Crystal, System, Theory, Remark, Result
a free-standing (111) film of 2 cation layers cut from cubic (Fm-3m) HfO2, bare, one-shot HSE06 on r2SCAN+rVV10 orbitals and geometries, not checked against measurements; the k-mesh can miss a band edge, ionisation energy (mean of both faces) 7.98 eV; electron affinity (mean of both faces) 1.67 eV; computed band gap (counting any surface states) 6.31 eV
a free-standing (210) film of 5 cation layers cut from antipolar orthorhombic (Pbca) ZrO2, "indexed on a 10.1 × 5.3 × 5.1 Å cell, bare", one-shot HSE06 on r2SCAN+rVV10 orbitals and geometries, not checked against measurements; the k-mesh can miss a band edge, ionisation energy (face with the higher vacuum level) 6.31 eV; ionisation energy (face with the lower vacuum level) 6.20 eV; electron affinity (face with the higher vacuum level) 1.52 eV; electron affinity (face with the lower vacuum level) 1.41 eV; computed band gap (counting any surface states) 4.79 eV
"substrate-free Hf0.5Zr0.5O2 film 6 cation layers thick, cut parallel to the (001) plane of the tetragonal P42/nmc crystal", "Miller indices referred to a 3.6 × 3.6 × 5.2 Å cell, alternating Hf and Zr planes, 1 O replaced by NH per 26 Å² cell on each surface", r2SCAN+rVV10, not checked against measurements; sensitive to the arrangement of H; the k-mesh can miss a band edge, ionisation energy (mean of both faces) 5.80 eV; electron affinity (mean of both faces) 2.58 eV; computed band gap (counting any surface states) 3.22 eV